We ran HSE06 on C_O with added H near the a-HfO2/a-InGa3Zn2O8 interface (within non-crystalline InGa3Zn2O8, 1.9 Å from interface no. 1) (remark: one site in one model; the glass itself may hold the carrier; the passivant doesn't stay bonded at the defect; includes a wider rearrangement of the stack; an unsure charge correction; its depth differs with its charge; this method missed its lab check) and found that its thermodynamic charge-state transition energy (+7/+5) measured from the valence band top of amorphous InGa3Zn2O8 is 2.86 eV.
When a-Al2O3/a-InGa3Zn2O8 interface with a nearby oxygen vacancy (within non-crystalline Al2O3, 0.7 Å from interface no. 1) is calculated with r2SCAN (remark: one site in one model; one charge is only metastable; includes a wider rearrangement of the stack; an unsure charge correction; a lower structure may be missing; the same calculation in HSE06 missed its lab check), the thermodynamic charge-state transition energy (+2/+1) measured from the valence band top of amorphous InGa3Zn2O8 is 3.73 eV and the thermodynamic charge-state transition energy (+2/0) measured from the valence band top of amorphous InGa3Zn2O8 is 3.09 eV.